gas-phase ion-pair formation e⁻ + Sc(OH)(OiPr)2 → Sc(OH)(OiPr)⁺ + OiPr⁻ + e⁻ | PBE0-D3(BJ)//ωB97X-D3(BJ) (remark: not checked against measurements) | thermochemical threshold energy at 0 K: 8.87 eV
quartz (SiO2) (#154), Al-on-Si substitution adjacent to F at an interstitial site, most stable geometry for each charge state | DD-r²SCAN (remark: the pair may not be bound; not checked against measurements) | relaxation volume (charge -2, Fermi level at the valence band top): 38.5 Å³ | relaxation volume (charge -2, Fermi level at the conduction band bottom): -2.8 Å³ | slope of the formation energy with tensile biaxial strain in the (001) plane (charge -2, Fermi level at the valence band top): -161 meV/% | slope of the formation energy with tensile strain under uniaxial stress along [100] (charge -2, Fermi level at the valence band top, minimum over orientations): -102 meV/% | slope of the formation energy with tensile strain under uniaxial stress along [100] (charge -2, Fermi level at the valence band top, maximum over orientations): -42 meV/%
AlCu3 (#59), C at a vacancy of Cu near Cu on Al's site, axes labelled so that a is shorter than b | PBEsol (remark: not checked against measurements) | formation energy relative to that of interstitial C next to a vacancy of Al: -0.29 eV
amorphous Ga2O3, H atom (neighbours Ga at 1.57 Å (which has 3 O), Ga at 1.85 Å (4 O); nearest O at 2.28 and 2.29 Å) at interstitial H (charge -1; as H on metal; nearest metals Ga at 1.6 Å, Ga at 1.8 Å, Ga at 2.8 Å, Ga at 2.8 Å and Ga at 3.0 Å) | LAK on r²SCAN geometries (remark: such values missed their lab check, which had only other elements; a learned potential made the glass; usually not the lowest form at this charge; includes a lasting rearrangement of the glass) | quadrupole coupling C_Q of ²H: 0.093 MHz | field-gradient asymmetry η: 0.22
WO(NH2)3Cl + NH3 → WO(NH2)4 + HCl (gas-phase protonolysis) | CCSD(T)//ωB97X-D3(BJ) (remark: the same calculation in ωB97M-V missed its lab check on activation energies; the saddle lies below the separated products; its basis overbinds saddles with such heavy atoms, so the barrier is probably too low) | activation enthalpy at 298 K (from separated reactants, singlet path): 69.1 kJ/mol
paired Nb_W and Cl_S substitutionals at adjacent sites in free-standing monolayer 2H-WS2 | dielectric-dependent range-separated hybrid r²SCAN | most stable charge with Fermi level in mid gap: 0.00 e | highest stable charge: 0.00 e | lowest stable charge: -1 e
stibnite Sb2S3, Pb-on-Sb substitution, at the 4c position, 6 × S at ⟨d⟩ = 2.84 Å, Δμ = 0 for every species exchanged, relative to its elemental phase | rev-vdW-DF2 with HSE06 band edges (remark: not checked against measurements) | formation energy with Fermi level in mid gap: -0.45 eV | most stable charge with Fermi level in mid gap: -1 e
wurtzite ZnO(10-10) face after fluorination to 11.9 F atoms per nm², Al atom (in AlCl2; bonded to 2 Cl, and to F and O of the surface) of reacted AlCl3 (split into AlCl2 (on F and O) and Cl (on Zn)), coverage = 0.75/nm2 | PBEsol ΔSCF on r²SCAN+rVV10 geometries (remark: its lab check passed, but had no case like this; the surface is metastable, as it has a lower form; its calibration, in a metal, may not carry over; other products may be lower) | core-level Al 2p3/2 binding energy (from the vacuum level of the adsorbate-free surface, calibrated to one measured line): 80.90 eV
aqueous conversion of [TiCl3(OH)(H2O)2]⁻ (octahedral, doublet) to [TiCl3(OH)(H2O)]⁻ (trigonal bipyramidal, doublet), liquid water as the balancing species | LC-ωPBE-D3(BJ)/SMD//B3LYP-D4 with no outer waters (remark: not checked against measurements) | standard Gibbs energy change at 25 °C: 9.7 kJ/mol
acid attack by aqueous H3O⁺ on the silicon nitride model cluster SiF3-NHSiH3 with hydrolysis of its Si–N bond, 1 explicit waters beyond the reactants, c(etchant) = 1 mol/L, associative | ωB97M-V/SMD//B3LYP-D4 (remark: this method missed its lab check; with so few waters the separated reactants lie too high, so the etchant seems too reactive) | electronic energy of the reactant complex relative to the separated reactants: -11.4 kJ/mol | electronic energy of the first transition state relative to the separated reactants (Si-O forms): 8.3 kJ/mol | electronic energy of the first intermediate relative to the separated reactants (adduct): -53.9 kJ/mol | electronic energy of the second transition state relative to the separated reactants (H transfer): -29.1 kJ/mol | electronic energy of the second intermediate relative to the separated reactants (adduct): -55.7 kJ/mol | electronic energy of the third transition state relative to the separated reactants (Si-N breaks and 2 H transfers): -15.9 kJ/mol
amorphous In-Ga oxide (In:Ga = 1:5), O atom (bonded to 4 Ga at 1.86 to 2.07 Å), defect-free, quenched sample 6 | r2SCAN (remark: such values missed their lab check; a learned potential made the glass) | quadrupole coupling C_Q of ¹⁷O: -2.63 MHz | field-gradient asymmetry η: 0.14
clean (-111)-oriented monoclinic HfO2 surface, N atom (bonded to 2 C and Zr) of intact adsorbed ZrCp(NMe2)3, coverage = 0.76/nm2 | PBEsol ΔSCF on r²SCAN+rVV10 geometries (remark: not checked against measurements) | core-level N 1s binding-energy shift (relative to N bonded to 2 C and Zr in gaseous ZrCp(NMe2)3, a mean over 3 such atoms): -0.29 eV